Calculated properties

## HfZrPtSe6 (space group Cm, no. 8), two-dimensional (2D) nanosheet, number of layers: 2
DFT-HSE06 results
electron affinity (EA): 4.5 eV

## cinnabar-type HgSe (space group P3221), Cu substituting for Hg, 1 in 12
DFT-PBEsol results
energy of substitution: 0.7 eV

## ZrHgS2 (space group R-3m, no. 166)
DFT-PBEsol results
unit cell dimension a: 3.579 angstrom
c-axis length: 25.36 angstrom

## VNi2Ga (space group P63/mmc, no. 194), neutral vacancy on the nickel sublattice, 32-atom supercell, referenced to the pure elements
DFT-r2SCAN results
remark: doubtful: the cells may be in different spin or electronic states, so their differences needn't come from the stated change
E_f: 1.2 eV

## C11b Ti2Pd
DFT-r2SCAN results
unit cell dimension a: 3.103 angstrom
c-axis length: 9.950 angstrom
experiment: a = 3.09, c = 10.04 Å (C11b)

## Fe3CoNi(110) surface (space group P4mm, no. 99), 5.2 Å slab
EAM (force field) results
surface energy γ: 1.7 J/m²

## CrPt6Au (space group P4/mmm, no. 123), gallium-for-platinum substitution (next to 4 Au and 8 Pt), sublattice concentration 1/24
DFT-r2SCAN results
remark: doubtful
total spin moment per cell: 10.53 μ_B

## K2HgSiTe4 (space group I-42m, no. 121), gallium-for-mercury substitution, sublattice concentration 1/4
PBEsol+D3(BJ) results
calculated maximum bandgap in the neighbourhood of the Fermi energy: 0.681 eV
calculated energy separation between the highest filled and lowest empty states: 0.000 eV

## BaIrSbO6 (space group P312)
MACE-MPA-0 (machine-learned potential) results
G_Hill: 31.43 GPa
polycrystalline Young's modulus (Hill): 83.58 GPa
C11: 153.6 GPa
C12: 84.43 GPa
C13: 46.56 GPa
C33: 103.7 GPa

## Sr2Pt4Ga3Sn (space group P-4m2, no. 115), lead-for-tin substitution, sublattice concentration 1/4
DFT-r2SCAN results
D(E) averaged from about 0.4 eV below to about 0.4 eV above EF: 0.454 states/eV per atom

## Nb3Pd2 (space group I4/mmm, no. 139), neutral boron interstitial defect, 25-atom cell, Pd-rich growth conditions
r2SCAN+D3(BJ)-ATM results
E_f: 0.6 eV

## Hf4C2AsS (space group P-6m2, no. 187), bismuth-for-arsenic substitution, sublattice concentration 1/4
DFT-HSE06 results
D(E) averaged from about 0.4 eV below to about 0.4 eV above EF: 0.246 states/eV per atom

## marcasite-type RuN2, bromine-for-nitrogen substitution, sublattice concentration 1/16
DFT-HSE06 results
D(E) averaged from about 0.4 eV below to about 0.4 eV above EF: 0.141 states/eV per atom

## CrFe2Rh (space group I4/mmm)
DFT-PBEsol results
remark: doubtful
longitudinal acoustic velocity (polycrystalline average): 5.469 km/s
polycrystalline transverse sound velocity: 3.488 km/s
Debye temperature from elastic constants: 501.2 K

## VGaO3 (space group Cmcm, no. 63)
PBEsol+DMFT results
remark: not the ground state
maximum long-time d-shell magnetic moment in the paramagnetic phase: 1.970 μ_B
instantaneous d-shell moment (maximum over sites): 2.155 μ_B

## ThCr2Si2-type BaRu2As2(101) surface, 11.8 Å slab
PET-OMAD-S (machine-learned potential) results
surface energy γ: 1.3 J/m²

## TiP2O6F2 (space group P-3m1, no. 164), two-dimensional (2D) nanosheet, number of layers: 3
mTASK results
electron affinity (EA): 4.5 eV

## CsAuC2 (space group P4/mmm), (110) surface, 13.4 Å film
DFT-r2SCAN results
electron affinity (EA): 2.6 eV

## LaZn2GaAl (space group Imm2, no. 44)
DFT-PBEsol results
frequency of the lowest Γ-point optical mode (negative values denote imaginary frequencies): 85.21 cm⁻¹

## In4GaAsSb4(11-20) surface (space group R3m, no. 160), 4.5 Å slab
DFT-HSE06 results
electron affinity (EA): 3.6 eV

## Ruddlesden–Popper NaLaTiO4(100) surface, 9.4 Å slab
DFT-r2SCAN results
electron affinity (EA): 2.0 eV

## Sr2AgAuBi2 (space group P-4m2, no. 115)
SevenNet-l3i5 (machine-learned potential) results
G_Hill: 4.19 GPa
polycrystalline Young's modulus (Hill): 12.18 GPa
energy of mixing ΔE_mix (reference states: SrAuBi and SrAgBi, both in space group F-43m): -11.40 meV per atom
ν_VRH: 0.454
longitudinal acoustic velocity (polycrystalline average): 2.498 km/s
polycrystalline transverse sound velocity: 0.723 km/s

## Hf2TiN2 (space group C2/m, no. 12)
DFT-PBEsol results
reflectance at 589 nm: 51.21 %
n(589 nm): 2.798
Im(ñ) at 589 nm: 2.918
n(193 nm): 1.926
Im(ñ) at 193 nm: 1.661

## ZrTiMoCu (space group F-43m), Cr substituting for Ti, 1 in 8
DFT-HSE06 results
D(E) averaged from about 0.4 eV below to about 0.4 eV above EF: 0.590 states/eV per atom
spin polarization around the Fermi energy: 8.38 %
maximum atom-resolved spin moment: 3.521 μ_B

## AgIn8(100) surface (space group I4/mmm, no. 139), 19.6 Å slab
DFT-HSE06 results
work function Φ: 3.9 eV

## CaZn2GaAl (space group I-4m2, no. 119)
r2SCAN+SOC results
D(E) averaged from about 0.2 eV below to about 0.2 eV above EF: 0.323 states/eV per atom

## KH3Cu2P2O8F2 (space group C2/m, no. 12), neutral vacancy on the hydrogen sublattice (2-fold site), 36-atom supercell, referenced to the pure elements
DFT-PBEsol results
remark: doubtful
E_f: 2.2 eV

## TaNb4VN6 (space group R3, no. 146), neutral vanadium-on-tantalum antisite defect, simulation box of 48 atoms
DFT-HSE06 results
D(E) averaged from about 0.4 eV below to about 0.4 eV above EF: 0.155 states/eV per atom

## NbCo2(10-10) surface (space group P63/mmc, no. 194), 8.2 Å slab
DFT-HSE06 results
calculated band gap: 0.0 eV
experiment: bulk NbCo2 (MgCu2 type, Fd-3m): band gap = 0 eV (a metal, no gap)

## Sr3Ti2O6(101) surface (space group I4/mmm, no. 139), 7.6 Å slab
AM05 results
work function Φ: 0.8 eV

## PdAu2Cu2Zn2 (space group C2/m, no. 12)
r2SCAN+SOC results
calculated band gap: 0.0 eV

## BaInVF6 (space group P3m1), neutral Cu interstitial, 27-atom cell
r2SCAN+D3(BJ)-ATM results
total spin moment per cell: 7 μ_B
maximum atom-resolved spin moment: 1.893 μ_B